First-principles data

CrBr2 (P42/mnm), (001) surface, 7.5 Å film by PBEsol+U -> calculated band gap 0.65 eV